Task: estimate the r2SCAN result for MoO2F2·H2O (space group P21/m).
Answer: E$_{form}$ -1.92 eV/atom